Computed values

Crystal, Space group, Case, Theory, DOS near EF (about ±0.2 eV) [states/eV per atom]
Sr2IrAuIn4(010) surface, #38, 11.2-Å-thick slab, BEEF-vdW, 0.676